Computed values

According to Tersoff (force field), trigonal C2Si (space group P3m1) (remark: without LO-TO splitting) has a highest phonon wavenumber at q = 0 (without LO–TO splitting) of 1343 cm^-1.